According to B2GP-PLYP-D3(BJ)//ωB97X-D3(BJ), the gas-phase dissociative ionization e⁻ + SiH2Et → SiHEt + H⁺ + 2 e⁻ (remark: not checked against measurements) has a thermodynamic energy threshold E_thr at 0 K of 16.51 eV.